Simulation summary

[r2SCAN] Ag2SeO4 (I-42m): formation energy from the elements = -0.51 eV atom⁻¹ [observed: Ag2SeO4 (Fddd): formation enthalpy = -94.7 kcal/mol (298 K)]
[r2SCAN+rVV10] GaInCs2Br6 (Fm-3m): formation energy from the elements = -1.39 eV atom⁻¹
[r2SCAN] Eu3CeO6 (R-3): formation energy from the elements = -3.36 eV atom⁻¹
[r2SCAN+rVV10] C7H8O4 (P21/c): formation energy from the elements = -0.34 eV atom⁻¹
[r2SCAN] Eu3S2F4 (I4/mmm): formation energy from the elements = -3.40 eV atom⁻¹
[r2SCAN] CuNi3ScB (P6/mmm): formation energy from the elements = -0.44 eV atom⁻¹
[r2SCAN] IrRh7Ni4 (P-1): formation energy from the elements = 0.04 eV atom⁻¹
[r2SCAN+rVV10] K4SnS4 (P42/nmc): formation energy from the elements = -1.24 eV atom⁻¹
[r2SCAN] Sn2Ta2O7 (Fd-3m): formation energy from the elements = -2.36 eV atom⁻¹
[r2SCAN] FeY2B10 (Pbam): formation energy from the elements = -0.53 eV atom⁻¹
[r2SCAN] U2LiNaS5 (I4/m): formation energy from the elements = -1.67 eV atom⁻¹
[r2SCAN+rVV10] C7H2F4N2O (P21/c): formation energy from the elements = -0.65 eV atom⁻¹